Within LAK on r²SCAN geometries, a Ga atom (bonded to 5 O at 1.86 to 2.11 Å) in non-crystalline InGaZnO4 (defect-free, melt-quenched sample 1) (remark: such values missed their lab check; a learned potential made the glass) is found to have a quadrupole coupling C_Q of ⁷¹Ga of -26.8 MHz.